Computed values

Formula & Space group & System & Theory & Remark & Result \\
\hline
IrH(CO)3···AlH2Cl product complex formed by gas-phase ligand exchange between IrCl(CO)3 and AlH3 & - & singlet & PW6B95-D3(BJ)//ωB97X-D3(BJ) & not checked against measurements & enthalpy change from the free reactants at 298 K -216.0 kJ/mol \\
NiAl & Pm-3m & Mo-on-Ni substitution & optB86b-vdW on r2SCAN geometries & not checked against measurements & heat of solution of molybdenum (references: bulk Mo and bulk Ni) 1.90 eV \\
reaction CH2C(O)CHCHCHC* + O* → CH2C(O)CCHCHC* + OH* on the Rh(211) surface & - & - & harmonic transition-state theory on optB88-vdW//rev-vdW-DF2 & the same calculation in rev-vdW-DF2 missed its lab check on barriers & log10(kf/s⁻¹) at 200 °C, per site at unit coverages 1.8; log10(kf/s⁻¹) at 300 °C, per site at unit coverages 3.8; log10(kf/s⁻¹) at 400 °C, per site at unit coverages 5.1; log10 of the reverse rate constant in s⁻¹ at 300 °C, per site at unit coverages 0.4 \\
amorphous ternary oxide containing gallium and zinc in a mole ratio of 1 to 2 & - & Ga atom (neighbours O at 1.83, 1.85 and 1.88 Å; nearest metal Zn at 2.68 Å; 3.48 Å from the defect) with the most spin in its sphere at an O vacancy holding one H (charge 0; as H on metal; the missing O was bonded to 2 Ga and 2 Zn; nearest metals Ga at 1.8 Å, Zn at 2.6 Å, Zn at 2.8 Å, Zn at 3.3 Å and Ga at 3.4 Å) & r2SCAN meta-GGA & not checked against measurements; a learned potential made the glass; this method's Ga and In couplings were 30 to 70% too small in two measured radicals; the isotropic part lacks core polarization; this form is never the stable one in HSE06 & ⁶⁹Ga Fermi-contact hyperfine constant 1427 MHz; ⁶⁹Ga principal HFCC (smallest in magnitude) 1357 MHz; ⁶⁹Ga HFC tensor principal value of intermediate magnitude 1358 MHz; principal value of A(⁶⁹Ga) with the largest magnitude 1565 MHz \\
non-crystalline SiO2 with 4.1 surface OH groups per square nanometer & - & reaction O-H* + Hf(MeCp)2Me(OMe) → O-Hf(MeCp)2(OMe)* + CH4 (Hf(MeCp)2Me(OMe) = methoxo(methyl)bis(methylcyclopentadienyl)hafnium) at a full inhibitor layer of acetic acid (bound by AcOH + OH* → C2H3O2* + H2O; 3.4 per nm²), 1.45 nm² cell, gas at 10 Pa & transition-state theory on rev-vdW-DF2//r2SCAN+rVV10 & not checked against measurements; a spectator ligand has slipped on or left its metal; one patch of a glass that a learned potential made; the slab has a lower form; with estimated vibrations & common logarithm of the net per-site reaction rate in s⁻¹ at 150 °C, competition from other reactions ignored -15.1; common logarithm of the net per-site reaction rate in s⁻¹ at 250 °C, competition from other reactions ignored -12.9; common logarithm of the net per-site reaction rate in s⁻¹ at 350 °C, competition from other reactions ignored -11.3 \\
ordered Sc0.125Al0.875N & Cm & B interstitial, an ordered alloy & HSE06 hybrid DFT & a lower state may be missing; the host's gap may be too narrow; this method missed its lab check & (−/2−) charge transition level above the VBM 4.51 eV; (−/2−) charge transition level below the CBM 0.86 eV; (2−/3−) charge transition level above the VBM 4.99 eV; (2−/3−) charge transition level below the CBM 0.39 eV \\
[B(H2PO4)(OH)2] dissolved in water & - & trigonal planar, singlet, ligand bound by 1 phosphoryl O, protonated at phosphoryl O ×2; ligand, in any protonation state: phosphate & ωB97M-V/SMD//B3LYP-D4 with no outer waters & - & E(HOMO) -11.599 eV; lowest unoccupied MO energy (orbital may be spatially diffuse) 0.562 eV; solvation energy from a continuum solvent model -84.7 kJ/mol; μ 8.04 D \\
VN & P-6m2 & vacancy-mediated migration of Cu, on N's site, paired with a vacancy of N, rich limits set by the pure elements or spontaneous vacancies, ignoring other compounds & PBEsol on r2SCAN geometries & the same calculation in r2SCAN missed its lab check; an upper bound; diffusion in real samples may be far faster & Ea for diffusion, equilibrium cv, V-rich 3.34 eV; Ea for diffusion, equilibrium cv, N-rich 6.09 eV \\